Formula	Case	Method	Remark	Result
layer-ordered wurtzite AlN with dopants filling adjoining basal planes in succession (Mg on 25% and Zr on 25% of all cation sites)	supercell of Al24Mg12Zr12N48, σij = 0 for all components	r2SCAN+rVV10	-	average Born effective charge of Mg perpendicular to the c axis 1.93 e; average Born effective charge of Mg along the c axis 1.81 e; average Born effective charge of Zr perpendicular to the c axis 3.95 e; average Born effective charge of Zr along the c axis 3.63 e; average Born effective charge of Al perpendicular to the c axis 2.58 e; average Born effective charge of Al along the c axis 2.95 e
nitrogen atom replacing sulfur in a free-standing 1T-SnS2 monolayer	-	dielectric-dependent range-separated hybrid r2SCAN	the same atoms are lower as another defect; such values missed their lab check	(2+/+) thermodynamic transition level above the valence band edge 0.79 eV; (2+/+) thermodynamic transition level below the conduction band edge 2.79 eV; vacuum-aligned ε(+2/+1) -7.23 eV; (+/0) thermodynamic transition level above the valence band edge 0.71 eV; donor ionization energy (+/0) 2.87 eV; vacuum-aligned ε(+1/0) -7.31 eV
single gas-phase pair of neutral Ga and W atoms	head-on approach along the lowest potential curve found, at the stated c.m. energy	scalar-relativistic LDA	not checked against measurements; lacks spin-orbit coupling, which matters here	minimum internuclear distance at a collision energy of 1 eV 1.880 Å; minimum internuclear distance at a collision energy of 3 eV 1.784 Å; minimum internuclear distance at a collision energy of 10 eV 1.591 Å; minimum internuclear distance at a collision energy of 30 eV 1.369 Å; minimum internuclear distance at a collision energy of 100 eV 1.109 Å
β-Si3N4(0001) slab capped with 6.0 NH2/nm² and 6.0 NH/nm²	etch step (*N)2(*NH)Si(CH3) + HF(g) + H2O(g) → (*N)2(*NH)SiF + CH4(g) + H2O(g) (HF replacing CH3, with H2O as the proton's relay), A_cell = 1.50 nm²	rev-vdW-DF2//r2SCAN+rVV10	not checked against measurements	pre-reaction coadsorption energy of the two molecules (negative values indicate binding) -1.23 eV; ΔE_rxn with reactants and products at infinite separation -1.70 eV; final-state energy relative to the separated reactants (products still adsorbed) -2.09 eV; total desorption energy of the two gaseous products 0.39 eV
interstitial F in amorphous In-Ga oxide (In:Ga = 1:1)	charge -1, as a fluoride ion, with F bonded to In at 2.14 Å	r²SCAN	a learned potential made the glass	ω_max of the defect (harmonic, host fixed) 345 1/cm; q_Bader of that F -0.82 e
SiN on Ru(10-15)	-	rev-vdW-DF2	-	shortest N-Ru distance (adsorbate N, surface Ru) 1.99 Å; shortest Si-Ru distance (adsorbate Si, surface Ru) 2.37 Å; intra-adsorbate N–Si bond length 1.75 Å
single gas-phase pair of neutral Cu and W atoms	lowest electronic state found, classical scattering, repulsive part of the potential, vs. center-of-mass energy	scalar-relativistic CCSD(T)	not checked against measurements; less sure, as one determinant describes the pair poorly	momentum-transfer cross section at 100 eV 4.15 Å²; momentum-transfer cross section at 300 eV 2.71 Å²
anatase cell of 8 TiO2 units with gallium replacing 1 of the titanium atoms and 1 Li in the interstices	lowest in energy of the arrangements tried, cell shape and volume relaxed, space group P222	r2SCAN+rVV10	not checked against measurements	mean titanium–ligand distance 1.950 Å; shortest Ti–ligand distance 1.925 Å; ECoN(Ti) 6; largest titanium shift from the ideal position 0.03 Å; mean gallium–ligand distance 1.968 Å; shortest Ga–ligand distance 1.954 Å